We ran r2SCAN on LuTaS$_{4}$ (space group C2/c, No. 15) and found that its electron effective mass is 0.46 mₑ.